DFT results

transition-state theory on rev-vdW-DF2//r2SCAN+rVV10 run on amorphous HfO2 with 6.7 OH per nm², reaction O-H* + Ru(EtCp)(NC4H4) → O-Ru(EtCp)* + pyrrole (Ru(EtCp)(NC4H4) = (ethylcyclopentadienyl)(pyrrolyl)ruthenium), 1.19 nm² cell, gas at 10 Pa (remark: this method missed its lab check on sticking probabilities; one patch of a glass that a learned potential made) finished: Arrhenius Ea of the reaction from the adsorbed state at 250 °C = 1.52 eV, log10 of the rate constant from the adsorbed state in s⁻¹ at 250 °C = -2.3, log kb (base 10, backward reaction, s⁻¹) at 250 °C = 12.4, log10 of the reactive uptake coefficient at 250 °C = -7.1
transition-state theory on optB88-vdW//r2SCAN+rVV10 run on amorphous Si3N4 with 4.3 NH2 and 4.3 NH per nm², reaction N-H* + Ta(NMe2)5 → N-Ta(NMe2)4* + HNMe2 (Ta(NMe2)5 = pentakis(dimethylamido)tantalum), 1.16 nm² cell, gas at 10 Pa (remark: r2SCAN+rVV10 missed its lab check on sticking probabilities; its edge-sharing tetrahedra may be unusually reactive; one patch of a glass that a learned potential made; the slab has a lower form) finished: Arrhenius Ea of the reaction from the adsorbed state at 250 °C = 0.57 eV, log10 of the rate constant from the adsorbed state in s⁻¹ at 250 °C = 6.2, log kb (base 10, backward reaction, s⁻¹) at 250 °C = 7.7, log10 of the reactive uptake coefficient at 250 °C = -1.7
transition-state theory on optB88-vdW//r2SCAN+rVV10 run on pristine W(110), reaction MoCl5 → MoCl4* + Cl* at a full inhibitor layer of tris(dimethylamino)(methyl)silane (bound by SiMe(NMe2)3 → SiC5H15N2* + C2H6N*; 1.3 per nm²), less one molecule per cell,, at a gas pressure of 10 Pa, in a 1.48 nm² simulation cell (remark: not checked against measurements; with estimated vibrations) finished: Arrhenius Ea of the reaction from the adsorbed state at 400 °C = 0.60 eV, log10 of the rate constant from the adsorbed state in s⁻¹ at 400 °C = 8.7, log10(forward TOF / s⁻¹) at 400 °C, without the back reaction = 4.1
transition-state theory on optB88-vdW//r2SCAN+rVV10 run on a-SiO₂ (4.1 OH/nm²), reaction [CHO2]* + Mo(CO)6 → [CHO2]Mo(CO)5* + CO at a full inhibitor layer of HCOOH (bound by HCOOH + OH* → CHO2* + H2O; 4.1 per nm²), at a gas pressure of 10 Pa, in a 1.45 nm² simulation cell (remark: not checked against measurements; from a constrained structure, not a true saddle; one patch of a glass that a learned potential made; the slab has a lower form; with estimated vibrations) finished: Arrhenius Ea of the reaction from the adsorbed state at 250 °C = 1.34 eV, log10 of the rate constant from the adsorbed state in s⁻¹ at 250 °C = -0.1, log kb (base 10, backward reaction, s⁻¹) at 250 °C = 7.1, log10 of the reactive uptake coefficient at 250 °C = -10.9
transition-state theory on ωB97M-V//r2SCAN+rVV10 run on a-Al₂O₃ (7.2 OH/nm²), reaction Ru(tmm)(CO)3 → Ru(tmm)(CO)2* + CO (Ru(tmm)(CO)3 = tricarbonyl(trimethylenemethane)ruthenium) at a full inhibitor layer of aniline (bound by aniline + OH* → C6H6N* + H2O; 4.5 per nm²), at a gas pressure of 10 Pa, in a 1.11 nm² simulation cell (remark: not checked against measurements; a surface atom is drawn up, over an unknown barrier; from a constrained structure, not a true saddle; one patch of a glass that a learned potential made; the slab has a lower form; with estimated vibrations) finished: Arrhenius Ea of the reaction from the adsorbed state at 250 °C = 6.41 eV, log10 of the rate constant from the adsorbed state in s⁻¹ at 250 °C = -48.4, log10 of the reactive uptake coefficient at 250 °C = -61.9
transition-state theory on rev-vdW-DF2//r2SCAN+rVV10 run on pristine Ru(0001), reaction AlEt3 → AlEt2* + Et* (AlEt3 = triethylaluminium) at a full inhibitor layer of (dimethylamino)trimethylsilane (bound by SiMe3(NMe2) → SiC5H14N* + ½ H2; 1.9 per nm²), at a gas pressure of 10 Pa, in a 1.57 nm² simulation cell (remark: not checked against measurements; from a constrained structure, not a true saddle; the inhibitors move aside, over an unknown barrier; the top may be a constrained point on the way into the layer; with estimated vibrations) finished: Arrhenius Ea of the reaction from the adsorbed state at 250 °C = 1.08 eV, log10 of the rate constant from the adsorbed state in s⁻¹ at 250 °C = 4.0, log kb (base 10, backward reaction, s⁻¹) at 250 °C = 0.6, log10(forward TOF / s⁻¹) at 250 °C, without the back reaction = -4.2
transition-state theory on rev-vdW-DF2//r2SCAN+rVV10 run on bare Cu(111), reaction Hf(OtBu)4 → Hf(OtBu)3* + OtBu* (Hf(OtBu)4 = tetrakis(tert-butoxo)hafnium) at a full inhibitor layer of butanethiol (bound by BuSH → C4H9S* + ½ H2; 6.1 per nm²), 1.48 nm² cell, gas at 10 Pa (remark: not checked against measurements; a higher saddle may lie on the way; a surface atom is drawn up, over an unknown barrier; an inhibitor lifts off the surface, over an unknown barrier; an unconfirmed saddle; includes a rearrangement of the surface; the inhibitors move aside, over an unknown barrier; with estimated vibrations) finished: Arrhenius Ea of the reaction from the adsorbed state at 250 °C = 2.35 eV, log10 of the rate constant from the adsorbed state in s⁻¹ at 250 °C = -10.0, log10(forward TOF / s⁻¹) at 250 °C, without the back reaction = -23.0
transition-state theory on optB88-vdW//r2SCAN+rVV10 run on TiN(111) + 1 ML O (next-layer N sites) + 1/3 ML H (on O), reaction O-H* + Mo(NMe2)4 → O-Mo(NMe2)3* + HNMe2 (Mo(NMe2)4 = tetrakis(dimethylamido)molybdenum), at a gas pressure of 10 Pa, in a 0.93 nm² simulation cell (remark: r2SCAN+rVV10 missed its lab check on sticking probabilities; a lower, reacted state exists; from a constrained structure, not a true saddle; with estimated vibrations) finished: Arrhenius Ea of the reaction from the adsorbed state at 250 °C = 0.11 eV, log10 of the rate constant from the adsorbed state in s⁻¹ at 250 °C = 8.8, log10 of the reactive uptake coefficient at 250 °C = 0.0